formula  system  method  remark  CQ(⁶⁹Ga) [MHz]  quadrupole asymmetry parameter
gallium nitride (GaN)  complex formed by a fluorine-on-nitrogen substitution and a phosphorus-on-nitrogen substitution, charge +1, spin 1/2, about C1 symmetry, nucleus: Ga with 4 N at 1.93 to 1.95 Å, 5.17 Å from the atom with the most spin  HSE06  this charge is never the stable one; the sign means little, as η is near 1  -5.57  0.90